| Formula | Symmetry | System | Functional | Remark | Result |
|---|---|---|---|---|---|
| Cu₃Ga (0001) surface | P6₃/mmc | 4.3 Å thin film | revPBE+D3(BJ) | doubtful | density of states N(E) averaged over approximately EF ± 0.2 eV 0.276 states/eV per atom |
| Ru₃Ga (0001) surface | P6₃/mmc | 6.5 Å thin film | LDA (VWN) | doubtful: it includes the strain energy of another functional's geometry | specific surface energy 2.08 J m⁻² |